GeRh2Si (space group #11) by r²SCAN => elastic constant (C11) 388 GPa, elastic constant (C12) 135 GPa, elastic constant (C13) 142 GPa, elastic constant (C22) 186 GPa, elastic constant (C23) 170 GPa, elastic constant (C33) 317 GPa